First-principles data

Calculations on Sc9Hg4B16 (space group P-6m2) with r2SCAN meta-GGA yield a ⟨γ⟩_Wulff of 0.80 J/m2, an area fraction of the dominant facet family in the Wulff shape of 74 %, a flatness of the equilibrium crystal shape of 5.8, an elongation of the crystal's equilibrium form of 1, a Wulff shape sphericity Ψ of 0.58 and an E_f of a 5 nm nanoparticle of -0.640 eV/atom.
With r²SCAN+rVV10, we obtain for CsZr3InBi4 (space group P6/mmm) a ⟨γ⟩_Wulff of 0.44 J/m2, an area fraction of the dominant facet family in the Wulff shape of 54 %, a flatness of the equilibrium crystal shape of 2.71, an elongation of the crystal's equilibrium form of 1, a Wulff shape sphericity Ψ of 0.79 and an E_f of a 5 nm nanoparticle of -0.170 eV/atom.
With r²SCAN+rVV10, we obtain for RbYTi2O6 (space group P4/mmm) a ⟨γ⟩_Wulff of 0.71 J/m2, an area fraction of the dominant facet family in the Wulff shape of 50 %, a flatness of the equilibrium crystal shape of 2.11, an elongation of the crystal's equilibrium form of 1, a Wulff shape sphericity Ψ of 0.84 and an E_f of a 5 nm nanoparticle of -3.261 eV/atom.
With r2SCAN meta-GGA, we obtain for HfZr2GeO8 (space group I-42m) a ⟨γ⟩_Wulff of 1.57 J/m2, an area fraction of the dominant facet family in the Wulff shape of 30 %, a flatness of the equilibrium crystal shape of 1.11, an elongation of the crystal's equilibrium form of 1, a Wulff shape sphericity Ψ of 0.95 and an E_f of a 5 nm nanoparticle of -3.147 eV/atom.
With r²SCAN+rVV10, we obtain for Li3SbS4 (space group Pmn21) a ⟨γ⟩_Wulff of 0.39 J/m2.
Calculations on PtAs2 (space group Pa-3) with DFT (PBEsol) yield a ⟨γ⟩_Wulff of 1.39 J/m2, a flatness of the equilibrium crystal shape of 1, an elongation of the crystal's equilibrium form of 1, a Wulff shape sphericity Ψ of 0.92 and an E_f of a 5 nm nanoparticle of -0.349 eV/atom.
Calculations on orthorhombic Bi2Se3 with r²SCAN+rVV10 yield a ⟨γ⟩_Wulff of 0.34 J/m2, an area fraction of the dominant facet family in the Wulff shape of 41 %, a flatness of the equilibrium crystal shape of 1.37, an elongation of the crystal's equilibrium form of 1.41, a Wulff shape sphericity Ψ of 0.85 and an E_f of a 5 nm nanoparticle of -0.341 eV/atom.
Calculations on PbBiTe4 (space group P-3m1) with r²SCAN+rVV10 yield a ⟨γ⟩_Wulff of 0.30 J/m2, an area fraction of the dominant facet family in the Wulff shape of 49 %, a flatness of the equilibrium crystal shape of 2.24, an elongation of the crystal's equilibrium form of 1, a Wulff shape sphericity Ψ of 0.82 and an E_f of a 5 nm nanoparticle of -0.153 eV/atom.